DFT results

Compound & Symmetry & Method & Remark & Formation energy from the elements [eV atom⁻¹] \\
\hline
In₄Te₂SeS & P3m1 & PBE+D3(BJ) & - & -0.37 \\
MoP & P-6m2 & LDA & doubtful: it includes the strain energy of another functional's geometry & -0.78 \\
Ta₃W & Cmmm & PET-MAD-S 1.6 (machine-learned potential) & - & -0.03 \\
TaNbO₅ & Pm & PBEsol & - & -2.78 \\
LiInTe₂ (lithium indium telluride) & P3m1 & SCAN & doubtful: it includes the strain energy of another functional's geometry & -0.64 \\
ScGaSb₂ & P3m1 & PW91 & - & -0.29 \\
VW2CN2 & Amm2 & PBE & doubtful: it includes the strain energy of another functional's geometry & -0.40 \\
HfSnS₂Se₂ & P3m1 & rVV10 & - & -0.93 \\
Ca₂ScTaO₆ & Amm2 & MACE-MPA-0 (machine-learned potential) & - & -3.22 \\
Fe3Al2O6 & Pnnm & PBE+U & - & -2.24 \\
SrAlSiH & P3m1 & rVV10 & - & -0.47 \\
Mg₁₅La₆Mn₈C & Fm-3m & PBE & - & 0.18 \\